| compound | space group | theory | energy of formation [eV/atom] | expt. |
|---|---|---|---|---|
| hexagonal GaTe | P63/mmc | HSE06+D3 | -0.4 | GaTe (C2/m): formation enthalpy = -78.8 kJ/mol (298 K, calorimetry) |
| ordered In0.75Ga0.25Sb | P-43m, #215 | HSE06 | -0.2 | - |